DFT results

Compound & Space group & System & Functional & Vanadium Bader net charge at a total defect charge of +1 [e] & Vanadium Bader net charge at a total defect charge of 0 [e] & Vanadium Bader net charge at a total defect charge of -1 [e] \\
\hline
1T-HfS2 & P-3m1 & vanadium (V, which isn't a vacancy) on Hf's site & r2SCAN+rVV10 & 1.72 & 1.67 & 1.56 \\